Calculated properties

Crystal; System; Method; Remark; Relative phase energy E − E(rutile) [meV per formula unit]
TiO2 (anatase, 16 f.u.) with N on 1 of the O sites and 1 H in interstitial positions; minimum-energy configuration among those examined, at zero applied stress; DFT (LDA); "the same calculation in r2SCAN+rVV10 missed its lab check; the rutile cell can't hold a distortion that may lower it; these methods wrongly put other TiO2 phases below rutile"; -37.2